Relaxed structures from a DFT study of the reaction Si-O + CH3OH → Si-OCH3 + H-O of one molecule with one Si-O bond in organosilicate glass (SiCOH) with one methyl group to each Si (modelled as Si22C22O33H66)

They can include metastable forms, forms that only their symmetry keeps from distorting, and reference structures, such as a clean host or a free molecule. Many lattices were held, and may come from another functional. Learned potentials proposed many of the starting structures, and made any amorphous part.

A cell of the film after the reaction (23 C, 70 H, 34 O and 22 Si atoms), relaxed in r2SCAN+rVV10:
149
Lattice="11.9226 0.101 -0.072 0.0994 11.7058 -0.0318 -0.0716 -0.0326 11.9666" pbc="T T T"
H 9.357 7.126 -0.053
Si 9.858 11 0.214
O 0.736 1.717 0.344
H 0.187 9.916 0.323
O 10.226 0.837 0.461
H 10.883 8.79 0.615
Si 3.968 3.624 0.655
C 11.17 9.833 0.785
O 4.533 2.114 0.882
O 7.285 4.279 0.923
H 7.509 7.549 1.005
O 8.488 10.756 1.05
H 0.402 5.661 1.128
Si 4.414 0.533 1.186
Si 11.35 1.73 1.225
O 5.989 11.583 1.278
O 10.725 3.22 1.433
H 5.964 6.955 1.623
H 3.004 7.842 1.63
H 4.208 9.139 1.569
H 2.486 9.535 1.635
H 8.086 2.089 1.81
C 7.038 7.013 1.832
H 11.364 9.951 1.857
C 3.248 8.843 2.007
Si 7.42 11.476 2.028
Si 7.728 5.325 2.087
H 3.642 5.573 2.134
O 9.352 5.37 2.166
C 0.238 5.495 2.197
C 3.91 4.519 2.26
Si 10.704 4.512 2.425
O 3.603 0.304 2.557
C 7.887 1.416 2.649
H 1.149 5.05 2.604
H 0.099 6.471 2.673
H 7.145 7.613 2.74
H 0.641 0.06 2.752
C 11.866 0.991 2.835
H 4.877 4.468 2.771
H 3.161 4.061 2.915
H 8.807 1.342 3.239
H 8.923 9.236 3.162
H 7.118 1.879 3.275
O 7.213 10.424 3.294
H 11.02 0.637 3.433
H 0.462 1.653 3.496
O 7.157 4.687 3.471
Si 3.333 8.813 3.856
C 8.332 9.776 3.91
O 10.716 3.953 3.956
Si 3.839 0.132 4.172
O 4.686 7.964 4.246
H 0.937 8.493 4.247
H 6.136 11.335 4.272
H 8.973 10.506 4.424
H 3.212 2.435 4.526
H 1.806 6.957 4.457
O 3.426 10.332 4.491
O 5.399 0.315 4.6
C 1.852 8.035 4.64
H 7.95 9.063 4.644
H 1.874 1.397 5.048
C 2.959 1.5 5.039
H 11.039 7.445 5.018
Si 7.251 5.048 5.055
O 6.736 6.583 5.256
Si 10.158 4.08 5.477
O 8.816 5.003 5.496
H 9.102 1.849 5.607
Si 5.38 7.418 5.609
H 5.227 3.826 5.707
H 1.858 8.195 5.724
H 6.649 2.781 5.751
C 6.285 3.789 5.981
C 10.722 7.66 6.042
H 9.632 7.777 6.041
H 3.303 1.595 6.072
H 6.092 9.721 6.099
H 10.782 1.81 6.177
C 9.86 2.401 6.173
O 4.335 6.364 6.304
O 11.255 4.86 6.392
H 11.183 8.603 6.351
H 0.606 11.356 6.506
C 5.767 8.862 6.696
H 2.348 11.252 6.725
H 9.606 10.563 6.867
H 6.371 3.95 7.059
H 9.512 2.488 7.208
Si 11.165 6.277 7.19
H 4.863 9.176 7.233
C 1.414 11.506 7.233
H 6.546 8.631 7.427
H 1.337 0.861 7.536
H 2.545 4.143 7.571
H 4.181 3.492 7.792
H 8.127 10.397 7.823
C 9.13 10.835 7.815
H 8.925 0.217 7.876
Si 4.149 5.969 7.874
O 0.684 6.356 7.999
C 3.487 4.271 8.115
H 4.39 0.323 8.242
O 1.28 8.881 8.212
O 10.015 6.147 8.342
O 3.157 7.062 8.548
O 5.614 6.152 8.567
Si 1.169 10.426 8.691
Si 1.601 7.411 8.829
O 7.849 7.477 9.143
H 3.292 4.117 9.182
O 10.216 8.604 9.245
C 4.665 0.285 9.303
H 0.716 4.066 9.34
Si 10.103 10.227 9.252
O 11.625 10.802 9.266
H 6.8 2.957 9.375
Si 9.427 7.19 9.441
H 5.455 11.154 9.412
H 5.205 1.208 9.535
H 11.51 2.825 9.507
Si 6.444 6.903 9.745
H 4.989 8.883 9.79
O 2.294 10.648 9.846
C 0.228 3.447 10.098
O 2.343 1.54 10.291
H 8.312 3.075 10.295
Si 3.174 0.14 10.374
C 7.225 2.957 10.384
C 5.464 8.242 10.539
H 11.5 4.195 10.624
O 9.396 10.729 10.624
C 1.365 7.365 10.653
H 7.038 1.978 10.839
O 6.895 5.773 10.813
H 1.482 6.347 11.042
H 0.393 7.757 10.958
C 9.76 6.512 11.119
H 4.662 7.81 11.147
H 2.134 7.994 11.116
Si 1.425 2.557 11.169
H 9.405 5.484 11.21
H 6.084 8.869 11.19
H 10.837 6.507 11.305
Si 6.539 4.316 11.415
O 4.915 4.274 11.551
O 2.422 3.599 11.934
O 3.669 11.507 11.887

A cell of the film after the gas was taken out (22 C, 66 H, 33 O and 22 Si atoms), relaxed in r2SCAN+rVV10:
143
Lattice="11.9226 0.101 -0.072 0.0994 11.7058 -0.0318 -0.0716 -0.0326 11.9666" pbc="T T T"
O 2.241 3.646 0.092
O 0.777 1.437 0.203
O 6.18 0.224 0.388
Si 4.598 0.61 0.438
O 4.454 2.213 0.469
Si 3.737 3.651 0.735
Si 10.073 10.587 0.813
O 7.048 4.598 1.004
O 10.569 0.358 1.143
H 4.483 7.913 1.147
H 2.937 8.777 1.103
O 8.465 10.624 1.102
H 2.97 7.028 1.371
H 8.02 7.499 1.42
Si 11.777 1.39 1.463
H 0.315 5.544 1.542
H 8.434 2.023 1.606
C 3.484 7.967 1.599
H 11.958 9.257 1.628
Si 7.287 11.61 1.618
H 10.459 8.325 1.729
O 11.115 2.841 1.76
O 4.07 11.688 1.766
C 10.891 9.321 1.872
C 7.852 1.47 2.348
O 9.35 4.704 2.253
Si 7.809 5.206 2.299
C 7.718 7.043 2.366
C 3.714 4.026 2.536
C 0.139 5.314 2.599
H 6.693 7.361 2.577
H 7.039 2.124 2.68
Si 10.78 4.108 2.712
H 3.355 5.04 2.734
O 6.362 10.84 2.738
H 1.373 11.416 2.763
H 4.735 3.966 2.931
H 10.796 9.575 2.934
C 0.843 0.701 2.972
H 1.09 4.995 3.035
H 11.75 6.337 3.028
H 3.085 3.324 3.095
Si 4.803 11.171 3.141
H 8.506 1.279 3.208
H 1.675 1.384 3.174
H 8.355 7.446 3.162
Si 3.597 8.299 3.413
O 7.075 4.531 3.597
O 4.038 9.858 3.662
H 0.219 0.659 3.87
H 1.189 8.576 3.899
H 5.077 1.696 4.141
O 4.779 7.359 4.052
O 10.72 3.563 4.251
H 1.772 6.976 4.404
C 2.029 8.039 4.356
C 4.628 0.757 4.48
H 3.592 0.964 4.767
H 11.451 7.604 5.1
Si 7.204 4.81 5.197
H 5.165 0.432 5.378
H 9.711 7.346 5.385
H 2.133 8.4 5.386
O 6.748 6.339 5.49
O 8.769 4.726 5.601
Si 5.385 7.214 5.557
H 6.354 9.454 5.567
Si 10.141 3.871 5.74
H 5.156 3.613 5.853
C 10.669 7.579 5.862
H 9.26 1.595 6.047
H 6.583 2.568 5.995
C 6.21 3.587 6.143
H 0.153 11.427 6.072
H 1.91 11.292 6.184
H 10.598 8.575 6.309
C 5.777 8.863 6.287
O 4.272 6.378 6.409
H 4.865 9.421 6.529
O 11.18 4.828 6.551
C 9.833 2.304 6.655
C 1.011 11.612 6.725
H 0.986 0.986 6.928
H 10.757 1.809 6.965
H 6.275 3.817 7.212
Si 11.007 6.328 7.173
H 6.381 8.754 7.193
H 3.762 1.211 7.531
H 9.252 2.516 7.56
H 2.276 4.392 7.809
O 0.995 9.08 7.946
H 3.902 3.722 8.04
Si 3.939 6.186 7.989
O 0.456 6.519 8.074
H 8.337 11.307 8.148
H 4.855 11.584 8.114
O 9.763 6.309 8.231
C 3.228 4.53 8.333
Si 0.863 10.658 8.295
C 4.241 0.803 8.428
O 2.922 7.368 8.437
Si 1.362 7.7 8.727
H 5.004 1.519 8.755
O 5.331 6.401 8.803
O 9.96 8.796 9.042
O 11.355 11.029 8.953
O 7.637 7.588 9.174
C 8.538 11.3 9.225
Si 9.235 7.364 9.348
O 2.069 11.031 9.319
H 6.035 3.715 9.446
H 3.041 4.427 9.407
H 5.247 9.522 9.386
H 8.554 0.633 9.585
Si 10.047 10.321 9.616
H 11.205 2.935 9.677
H 0.25 4.316 9.742
H 7.661 10.886 9.735
Si 3.011 0.497 9.765
Si 6.186 7.304 9.849
H 7.718 3.884 9.972
O 2.188 1.867 10.062
C 11.799 3.607 10.306
C 6.699 3.667 10.313
C 5.361 8.887 10.27
C 1.15 7.865 10.549
H 6.681 2.645 10.709
H 4.361 8.716 10.68
H 0.154 8.205 10.844
H 1.873 8.602 10.915
C 9.648 6.738 11.032
H 5.939 9.448 11.013
H 11.132 4.038 11.06
H 10.723 6.567 11.133
H 1.361 6.914 11.054
O 3.862 11.693 11.087
Si 1.247 2.585 11.181
H 9.136 5.793 11.24
O 6.42 6.408 11.189
O 10.248 10.191 11.223
Si 6.152 4.86 11.608
H 9.343 7.457 11.798
O 4.552 4.721 11.9

A cell of the film with the gas or its products, at a minimum along the reaction's path (23 C, 70 H, 34 O and 22 Si atoms), relaxed in r2SCAN+rVV10:
149
Lattice="11.9226 0.101 -0.072 0.0994 11.7058 -0.0318 -0.0716 -0.0326 11.9666" pbc="T T T"
O 2.146 3.717 0.036
O 0.888 1.389 0.223
H 7.655 9.666 0.248
H 5.19 9.582 0.351
Si 4.702 0.825 0.599
O 4.385 2.398 0.596
H 5.54 7.858 0.603
O 6.31 0.601 0.742
C 5.944 8.864 0.702
Si 3.606 3.819 0.753
O 6.96 4.828 0.88
O 10.594 0.43 1.108
Si 10.044 10.653 1.055
H 3.524 7.539 1.173
H 2.611 9.056 1.228
O 8.453 10.798 1.441
Si 11.845 1.408 1.456
H 0.19 5.687 1.542
H 8.278 7.572 1.649
O 11.263 2.9 1.701
H 1.859 7.541 1.751
C 2.795 8.111 1.754
H 6.157 9.053 1.758
O 3.988 0.138 1.882
Si 7.234 0.149 2.023
H 11.939 9.416 1.99
H 8.629 2.14 2.094
O 9.27 4.533 2.055
Si 7.799 5.207 2.202
H 10.428 8.514 2.166
C 10.875 9.51 2.231
C 3.479 4.272 2.529
C 11.873 5.559 2.515
C 7.958 7.01 2.529
Si 10.729 4.12 2.619
H 3.095 5.288 2.658
C 8.076 1.552 2.83
H 1.387 11.419 2.797
H 6.998 7.416 2.854
C 0.839 0.697 3.004
H 4.48 4.248 2.975
H 11.42 6.449 2.964
O 6.321 11.111 3.045
H 2.832 3.585 3.084
H 0.886 5.254 3.114
H 1.654 1.385 3.248
H 7.364 2.22 3.32
H 8.677 7.176 3.34
H 10.784 9.854 3.267
Si 4.704 11.319 3.272
O 7.01 4.5 3.454
Si 3.363 8.433 3.487
H 8.793 1.194 3.579
O 3.978 9.94 3.638
H 0.178 0.635 3.875
O 4.586 7.405 3.88
O 10.626 3.562 4.151
H 4.67 1.844 4.298
H 1.145 8.95 4.417
C 4.335 0.855 4.63
C 1.977 8.296 4.706
H 1.601 7.268 4.755
H 3.278 0.932 4.903
Si 7.127 4.818 5.05
H 11.16 7.668 4.994
O 6.584 6.322 5.293
H 6.283 9.384 5.324
O 8.698 4.826 5.45
Si 5.23 7.205 5.37
H 4.901 0.595 5.529
Si 10.054 3.946 5.624
H 9.495 7.613 5.619
H 2.281 8.578 5.72
H 5.144 3.574 5.783
H 6.595 2.561 5.888
C 10.55 7.706 5.9
C 6.208 3.573 6.039
H 9.094 1.72 6.072
C 5.702 8.842 6.08
O 4.102 6.365 6.199
H 4.835 9.461 6.335
O 11.119 4.914 6.378
H 10.697 8.687 6.366
H 11.959 11.519 6.522
C 9.744 2.421 6.607
H 1.801 11.383 6.553
H 10.679 1.903 6.84
H 6.335 8.727 6.964
H 6.302 3.82 7.102
Si 10.975 6.37 7.099
C 0.936 11.614 7.187
H 0.866 0.977 7.458
H 2.23 4.268 7.534
H 3.707 0.983 7.556
H 9.259 2.679 7.554
H 3.843 3.535 7.638
Si 3.916 6.012 7.777
O 0.475 6.499 7.913
C 3.208 4.336 8.024
H 4.882 11.422 8.148
O 9.809 6.281 8.23
O 1.135 9.018 8.23
H 8.671 11.414 8.295
C 4.28 0.656 8.429
O 2.94 7.123 8.442
O 5.384 6.184 8.459
H 5.054 1.407 8.622
H 4.689 9.038 8.642
Si 0.963 10.557 8.7
Si 1.405 7.509 8.773
O 7.607 7.52 8.942
H 3.058 4.152 9.093
O 9.944 8.708 9.246
Si 9.161 7.272 9.346
C 8.703 11.302 9.384
H 5.718 3.527 9.521
H 0.218 4.013 9.506
Si 6.107 7.23 9.495
O 11.508 10.819 9.477
H 11.263 2.584 9.613
C 5.126 8.787 9.61
O 2.224 10.942 9.657
H 7.738 10.901 9.715
H 7.432 3.83 9.838
Si 3.184 0.454 9.892
H 8.723 0.594 9.855
Si 10.071 10.188 9.91
H 5.748 9.613 9.957
O 2.349 1.833 10.127
C 11.805 3.365 10.16
C 6.469 3.606 10.314
H 4.291 8.674 10.307
C 1.142 7.395 10.59
H 6.556 2.637 10.817
H 11.1 3.846 10.846
H 1.246 6.363 10.947
O 6.241 6.412 10.891
H 0.166 7.78 10.899
C 9.378 6.527 11.013
H 8.984 5.508 11.053
H 1.908 7.994 11.093
O 4.087 0.117 11.208
Si 1.291 2.527 11.153
H 10.439 6.483 11.281
Si 6.001 4.938 11.502
O 10.046 9.998 11.53
H 8.845 7.128 11.751
O 4.418 4.876 11.902
O 7.058 8.889 11.879

A cell of the film with the gas or its products, at a minimum along the reaction's path (23 C, 70 H, 34 O and 22 Si atoms), relaxed in r2SCAN+rVV10:
149
Lattice="11.9226 0.101 -0.072 0.0994 11.7058 -0.0318 -0.0716 -0.0326 11.9666" pbc="T T T"
O 6.063 11.641 0.116
H 5.4 9.644 0.206
C 6.33 10.221 0.208
O 4.533 2.097 0.29
Si 3.827 3.559 0.509
Si 4.499 0.517 0.594
O 7.213 5.094 0.568
H 4.124 7.312 0.681
H 2.809 8.498 0.786
O 0.787 1.885 0.906
H 6.887 10.002 1.12
H 2.516 6.805 1.22
H 7.211 1.083 1.282
H 0.689 4.916 1.345
C 3.25 7.616 1.268
H 0.289 9.228 1.257
O 10.723 0.371 1.441
Si 10.119 10.612 1.353
H 10.831 8.286 1.567
O 9.482 4.681 1.79
H 8.564 7.627 1.826
C 11.292 9.258 1.778
Si 11.785 1.434 2.042
Si 7.96 5.242 1.988
O 7.646 1.297 2.125
O 4.247 0.211 2.162
C 3.711 3.893 2.304
C 0.305 5.155 2.341
H 0.074 6.226 2.36
O 8.857 10.581 2.381
H 3.29 4.874 2.528
C 8 7.005 2.528
H 6.988 7.418 2.6
O 10.984 2.685 2.697
H 4.728 3.874 2.704
Si 10.734 4.29 2.749
H 3.122 3.122 2.813
H 11.557 9.272 2.839
O 4.581 9.43 2.947
H 1.668 11.484 2.896
Si 3.716 8.047 2.999
O 7.186 4.306 3.072
H 1.11 4.975 3.06
Si 7.953 11.744 3.109
Si 4.898 10.962 3.346
C 0.912 0.522 3.392
H 8.473 7.103 3.513
O 6.508 11.084 3.472
O 4.686 6.875 3.619
H 1.637 9.12 3.817
H 1.548 1.247 3.909
H 0.298 0.019 4.148
H 1.64 7.38 4.144
C 2.264 8.279 4.13
H 5.682 2.045 4.216
O 10.384 4.687 4.285
H 9.654 1.051 4.434
C 8.714 0.547 4.68
Si 6.872 4.136 4.655
H 11.36 7.208 4.656
H 4.593 3.237 4.942
H 10.015 8.323 4.941
C 4.073 11.455 4.923
H 3.746 0.818 4.968
C 5.609 2.833 4.97
H 6.54 8.771 4.986
H 3.135 10.91 5.062
O 6.402 5.588 5.209
Si 5.239 6.71 5.15
H 2.581 8.456 5.165
H 9.042 11.358 5.239
H 8.129 1.229 5.301
C 10.904 7.87 5.396
O 8.221 3.698 5.452
H 11.613 8.672 5.626
Si 9.719 4.261 5.709
C 5.914 8.309 5.758
H 4.723 11.244 5.778
H 11.021 2.182 5.909
H 5.771 2.38 5.954
O 3.964 6.175 6.021
H 5.112 9.015 6
C 10.757 3.011 6.571
O 9.588 5.61 6.596
H 6.525 8.166 6.652
H 1.2 11.001 6.662
H 11.36 11.243 6.732
H 11.682 3.479 6.925
Si 10.434 6.953 6.922
C 0.385 11.3 7.332
H 10.241 2.597 7.444
H 2.12 4.015 7.378
H 0.383 0.667 7.561
H 3.815 3.559 7.604
Si 3.568 5.993 7.582
O 11.742 6.459 7.784
O 9.498 7.922 7.813
C 3.038 4.262 7.922
O 2.38 7.061 7.907
H 3.39 0.964 8.041
O 4.885 6.345 8.471
O 0.453 8.752 8.564
H 4.132 9.137 8.597
Si 0.949 7.212 8.667
O 7.077 7.79 8.785
H 4.726 11.672 8.796
Si 0.444 10.333 8.898
C 3.861 0.725 9.002
H 2.859 4.097 8.991
H 8.839 1.246 9.14
H 6.11 4.07 9.06
Si 8.61 8.194 9.133
H 4.361 1.634 9.358
Si 5.633 7.422 9.432
O 8.653 9.799 9.409
H 7.764 4.463 9.55
C 4.581 8.921 9.572
O 1.822 10.624 9.715
H 11.833 4.148 9.785
O 11.101 10.799 9.772
C 6.797 4.096 9.911
H 5.154 9.796 9.881
C 8.706 0.815 10.138
Si 2.581 0.205 10.225
H 7.63 0.734 10.333
H 6.943 3.072 10.272
H 3.758 8.784 10.278
Si 9.552 10.851 10.265
O 1.526 1.432 10.399
H 10.773 2.857 10.357
H 9.398 6.209 10.392
C 1.134 6.686 10.42
H 1.696 5.752 10.526
C 9.247 7.274 10.601
C 11.537 3.575 10.671
H 9.121 1.506 10.879
H 0.174 6.558 10.926
O 5.935 6.702 10.863
H 10.202 7.699 10.925
H 1.694 7.46 10.956
Si 6.133 5.133 11.28
H 6.864 9.906 11.313
H 11.073 4.263 11.385
H 8.546 7.359 11.437
Si 1.047 2.568 11.454
O 3.347 11.515 11.638
O 2.306 3.567 11.727
O 4.656 4.623 11.715
O 9.494 10.357 11.813

A cell of the film after the reaction (23 C, 70 H, 34 O and 22 Si atoms), relaxed in r2SCAN+rVV10:
149
Lattice="11.9226 0.101 -0.072 0.0994 11.7058 -0.0318 -0.0716 -0.0326 11.9666" pbc="T T T"
H 9.413 6.992 -0.074
O 0.622 1.397 0.006
O 6.018 1.255 0.184
Si 4.468 0.787 0.455
Si 3.367 3.663 0.607
Si 9.928 10.537 0.819
O 3.672 2.094 0.95
O 6.778 4.299 0.895
O 10.465 0.314 1.007
H 0.13 9.184 1.041
H 7.815 7.188 1.211
H 4.034 7.987 1.178
H 2.821 9.271 1.189
Si 11.714 1.301 1.317
H 10.673 8.244 1.348
H 2.328 7.591 1.455
C 11.08 9.253 1.471
H 11.905 5.688 1.61
O 8.527 10.503 1.645
O 4.506 11.381 1.583
C 3.112 8.327 1.663
H 7.143 1.482 1.779
O 11.147 2.753 1.754
O 9.091 4.335 2.115
H 3.026 5.618 2.081
C 3.35 4.582 2.193
Si 7.579 4.913 2.165
C 7.549 6.759 2.179
H 6.544 7.114 2.431
H 1.398 11.233 2.365
H 11.249 9.409 2.543
O 7.651 1.221 2.568
H 4.355 4.588 2.63
C 11.645 5.415 2.639
C 0.894 0.501 2.689
Si 10.55 3.93 2.686
H 1.745 1.172 2.844
H 2.681 4.09 2.908
H 8.232 7.162 2.936
Si 7.901 11.346 2.901
H 11.138 6.271 3.099
O 6.442 10.683 3.227
Si 4.9 11.209 3.163
H 0.651 5.142 3.262
O 6.823 4.34 3.496
Si 3.364 8.567 3.486
H 0.374 0.386 3.647
H 5.236 1.868 3.73
O 3.922 10.081 3.78
O 4.508 7.511 4.004
C 4.603 1.072 4.137
H 3.566 1.419 4.138
O 10.451 3.36 4.217
H 1.053 9.073 4.186
H 9.797 0.092 4.303
H 1.416 7.344 4.357
C 8.987 11.198 4.384
C 1.823 8.353 4.485
H 9.274 10.154 4.554
Si 6.988 4.767 5.059
H 11.18 7.735 5.149
H 4.901 0.91 5.179
O 6.518 6.31 5.229
H 8.463 11.548 5.279
O 8.569 4.766 5.428
Si 5.198 7.222 5.45
H 9.453 7.468 5.502
H 2.015 8.499 5.555
H 6.266 9.415 5.596
Si 9.897 3.86 5.662
H 4.99 3.585 5.852
C 10.438 7.649 5.948
H 6.445 2.599 6.067
C 6.046 3.616 6.137
H 8.762 1.786 6.311
O 4.122 6.349 6.315
C 5.697 8.787 6.291
O 10.991 4.851 6.357
H 1.493 11.31 6.353
H 11.652 11.467 6.373
H 10.409 8.605 6.481
H 4.824 9.359 6.623
C 9.518 2.436 6.762
H 10.399 1.826 6.976
C 0.65 11.558 7.008
Si 10.833 6.283 7.122
H 6.114 3.943 7.179
H 6.332 8.571 7.157
H 0.599 0.923 7.263
H 3.505 0.883 7.38
H 8.768 10.684 7.543
H 2.197 4.295 7.633
H 9.123 2.812 7.713
H 3.811 3.625 7.933
Si 3.827 6.098 7.892
O 0.311 6.415 7.992
O 0.869 8.974 8.098
H 4.716 11.406 8.056
C 3.125 4.432 8.199
O 9.622 6.146 8.217
C 4.067 0.627 8.284
O 2.792 7.241 8.4
H 4.798 1.424 8.45
Si 0.715 10.525 8.535
C 8.546 10.881 8.599
O 5.231 6.322 8.691
Si 1.234 7.526 8.74
H 8.409 0.261 8.766
H 7.556 10.463 8.809
H 11.106 2.6 9.332
H 11.884 4.192 9.312
H 2.894 4.325 9.263
H 7.281 4.317 9.331
O 7.541 7.384 9.317
O 9.929 8.504 9.301
O 11.283 10.778 9.356
H 6.14 2.986 9.546
Si 9.132 7.086 9.451
H 5.288 9.45 9.475
O 1.992 10.924 9.463
Si 2.931 0.446 9.726
Si 9.837 10.094 9.651
O 2.102 1.829 9.925
Si 6.025 7.131 9.857
C 11.571 3.368 9.961
C 6.843 3.639 10.072
H 6.46 0.537 10.253
C 5.233 8.729 10.297
H 7.646 3.014 10.471
H 4.175 8.594 10.542
H 10.807 3.74 10.65
C 1.04 7.492 10.571
H 0.037 7.777 10.894
Si 1.051 2.532 10.958
H 1.265 6.494 10.968
H 1.751 8.194 11.021
O 3.78 0.116 11.075
H 10.609 6.026 11.088
C 9.546 6.286 11.056
H 8.976 5.366 11.222
O 6.091 6.174 11.174
H 5.723 9.171 11.172
O 9.489 10.24 11.226
C 6.805 0.462 11.288
H 7.812 0.879 11.368
Si 5.999 4.566 11.437
O 4.423 4.169 11.533
H 6.942 11.117 11.557
O 1.856 3.685 11.801

A cell of the film after the gas was taken out (22 C, 66 H, 33 O and 22 Si atoms), relaxed in r2SCAN+rVV10:
143
Lattice="11.9226 0.101 -0.072 0.0994 11.7058 -0.0318 -0.0716 -0.0326 11.9666" pbc="T T T"
O 4.544 4.753 -0.017
O 2.156 3.655 0.136
O 0.705 1.437 0.235
O 6.095 0.228 0.381
Si 4.512 0.605 0.458
O 4.36 2.208 0.502
Si 3.653 3.649 0.778
Si 10.012 10.61 0.818
O 6.964 4.622 1.065
H 2.933 8.751 1.115
O 8.399 10.643 1.073
O 10.496 0.376 1.195
H 4.502 7.931 1.182
H 3.013 7.002 1.381
Si 11.719 1.394 1.505
H 8.336 2.06 1.547
H 8.014 7.494 1.499
H 0.171 5.598 1.56
C 3.496 7.956 1.618
H 11.883 9.262 1.636
Si 7.222 11.628 1.599
H 10.38 8.338 1.722
O 11.075 2.849 1.816
O 4.009 11.674 1.792
C 10.815 9.33 1.873
C 7.785 1.498 2.307
O 9.269 4.672 2.309
Si 7.74 5.204 2.362
C 7.686 7.043 2.439
C 3.634 4.014 2.581
C 0.046 5.346 2.619
H 6.665 7.383 2.635
H 6.972 2.139 2.663
O 6.322 10.859 2.738
Si 10.717 4.114 2.76
H 3.28 5.029 2.785
H 1.3 11.391 2.783
H 10.715 9.579 2.936
C 0.794 0.686 2.999
H 4.655 3.949 2.974
H 1.02 5.035 3.006
H 8.468 1.322 3.145
H 3.003 3.314 3.139
H 11.664 6.354 3.077
H 1.644 1.349 3.189
H 8.32 7.427 3.246
Si 4.764 11.168 3.159
Si 3.576 8.289 3.433
O 6.997 4.535 3.657
O 4.024 9.845 3.69
H 0.183 0.655 3.906
H 1.157 8.569 3.871
O 4.737 7.342 4.097
H 5.037 1.692 4.164
O 10.685 3.582 4.304
C 1.988 8.037 4.346
H 1.73 6.974 4.396
C 4.589 0.752 4.501
H 3.553 0.958 4.79
H 11.449 7.583 5.163
Si 7.143 4.804 5.258
H 5.127 0.425 5.397
H 9.698 7.36 5.407
H 2.075 8.402 5.377
O 8.711 4.718 5.644
O 6.689 6.331 5.567
Si 5.326 7.21 5.611
H 6.309 9.445 5.615
Si 10.089 3.873 5.79
H 5.101 3.6 5.921
C 10.648 7.58 5.906
H 0.104 11.375 6.05
H 9.209 1.593 6.086
H 6.531 2.56 6.064
C 6.157 3.578 6.21
H 1.86 11.24 6.187
H 10.585 8.583 6.34
C 5.717 8.863 6.33
O 4.2 6.387 6.458
O 11.113 4.832 6.618
H 4.805 9.429 6.552
C 9.787 2.297 6.694
C 0.955 11.575 6.709
H 0.93 0.953 6.882
H 10.713 1.8 6.993
Si 10.935 6.334 7.232
H 6.306 8.759 7.247
H 6.223 3.813 7.277
H 3.683 1.213 7.561
H 9.214 2.504 7.605
H 2.196 4.395 7.839
Si 3.862 6.183 8.036
O 0.921 9.073 7.989
H 3.819 3.717 8.065
H 4.761 11.578 8.149
O 0.366 6.518 8.168
H 8.222 11.304 8.184
O 9.663 6.329 8.258
Si 0.779 10.659 8.297
C 3.148 4.526 8.364
C 4.154 0.803 8.46
O 2.842 7.359 8.492
H 4.921 1.512 8.79
Si 1.287 7.705 8.79
O 5.251 6.392 8.857
O 11.252 11.045 8.912
O 9.871 8.809 9.08
O 7.547 7.601 9.23
O 1.959 11.059 9.341
C 8.441 11.303 9.257
H 2.958 4.415 9.438
Si 9.146 7.377 9.387
H 5.149 9.52 9.409
H 5.968 3.728 9.505
H 8.446 0.639 9.613
Si 9.967 10.343 9.625
H 11.126 2.931 9.717
Si 2.917 0.507 9.793
H 0.156 4.322 9.785
H 7.579 10.878 9.783
Si 6.094 7.311 9.899
H 7.65 3.905 10.034
O 2.112 1.887 10.096
C 11.713 3.609 10.348
C 5.253 8.891 10.298
C 6.631 3.685 10.374
C 1.087 7.901 10.61
H 4.248 8.715 10.694
H 6.616 2.663 10.771
H 0.087 8.232 10.902
H 1.799 8.658 10.957
H 5.816 9.46 11.047
H 11.043 4.032 11.103
H 10.652 6.559 11.143
C 9.577 6.744 11.063
H 1.314 6.964 11.133
O 3.758 11.692 11.115
Si 1.167 2.594 11.219
O 6.327 6.427 11.248
O 10.221 10.248 11.227
H 9.058 5.805 11.281
Si 6.072 4.876 11.666
H 9.297 7.466 11.835
